DFT results

| formula | space group | system | theory | result | experiment |
|---|---|---|---|---|---|
| hexagonal B2 Ir3 Y1 | P6/mmm | C at the B position, 1/12 substitution | PET-MAD-S 1.6 (machine-learned potential) | substitution energy 2.49 eV | - |
| Fe3C | Pnma | - | DFT-PBEsol | net moment 1.24 μB per atom | saturation moment per atom 1.2 μB (cementite, 291 K, average per Fe atom at 18 C) |